Simulation summary

Q: What does DD-RSH-CAM give for Mo at the Sc position in cubic Sc2O3 [#206] (on the 8a site with 6 O neighbours at a mean 2.12 Å)?
A: The maximum stable charge state is 3 e and the lowest stable defect charge state is -1 e.

Q: What does HSE06-D3(BJ)//r2SCAN+rVV10 give for tris(acetylacetonato)iridium adsorbed on a full inhibitor layer of (dimethylamino)trimethylsilane (bound by SiMe3(NMe2) + H* → SiC3H9* + C2H7N; 2.8 per nm²) on amorphous SiO2 surface with an OH density of 4.1 nm⁻² (1.45 nm² cell) (remark: not checked against measurements; crowded by its periodic images; one patch of a glass that a learned potential made; the slab has a lower form)?
A: The non-dissociative adsorption energy (negative if bound) is -0.97 eV.

Q: What does ωB97M-V/SMD//B3LYP-D4 give for the solution-phase reaction SiF2(OSiH3)2 + NH2OH → SiF2(ONH2)(OSiH3) + SiH3(OH) (solvent: water) (undissociated molecules at 1 mol/L in pure water, no explicit solvent) (remark: checked against only a few measurements)?
A: The Gibbs free energy of reaction at 25 °C is 22.0 kJ/mol and the electronic reaction energy ΔE is 22.8 kJ/mol.

Task: estimate the DD-PBE0 result for a doubly H-occupied O vacancy in amorphous InGaZnO4 (Fermi level at the conduction band minimum, against ½O2 and ½H2) (remark: a learned potential made the glass; not checked against measurements; some of its traps are shallow in r2SCAN, and may ionise in a larger cell).
Answer: standard deviation of the formation energy over sites, charge state 0 0.47 eV

Q: What does r2SCAN ΔSCF on r2SCAN+rVV10 geometries give for a Cl atom (in BCl2; bonded to B; one of 2 alike) of reacted BCl3 (split into BCl2 (on N) and Cl (on Ga)) on pristine GaN(10-10) (coverage 1.01 per nm²) (remark: not checked against measurements; other products may be lower)?
A: The ΔE_B(Cl 2p3/2) relative to B-bonded Cl in BCl3 gas is -1.19 eV, the Cl 2p3/2 binding-energy shift excluding final-state relaxation, relative to Cl bound to B in gaseous BCl3 is 0.66 eV and the Cl 2p3/2 core-level shift minus its initial-state part, relative to Cl bonded to B in gas-phase BCl3 is -1.85 eV.

Task: estimate the ωB97M-V//r2SCAN+rVV10 result for the reaction Si-H* + HfCl4 → Si-HfCl3* + HCl on H/4H-SiC(0001) (one H on every first-layer Si) (0.98 nm² cell) (remark: r2SCAN+rVV10 missed its lab check on barriers; on the hexagonally stacked one of this polytype's two terraces).
Answer: activation barrier from the adsorbed state 2.90 eV and apparent activation energy relative to the separated reactants 2.49 eV

Task: estimate the r2SCAN+rVV10 result for Zn and Zr co-doped wurtzite GaN (8.33% and 8.33% of cation sites, respectively) ((0001) film at -2% biaxial strain, one quasi-random Ga40Zn4Zr4N48 cell, single domain) (remark: not checked against measurements).
Answer: piezoelectric modulus e33 0.86 C/m2, piezoelectric modulus e31 -0.68 C/m2, piezoelectric modulus e15 -0.43 C/m2 and e31,f piezoelectric coefficient of a substrate-clamped film -0.95 C/m2

Q: What does r2SCAN+rVV10//rev-vdW-DF2 give for SiClCH3 adsorbed on Si/Ti-terminated Ti5Si3(0001) (remark: the same calculation in rev-vdW-DF2 missed its lab check; run without spin, with rev-vdW-DF2's change with spin added; the program warned about an electronic state; some starts fell apart, so it may be short-lived)?
A: The formation energy relative to CH4(g), SiH4(g), HCl(g) and H2(g) is -2.38 eV.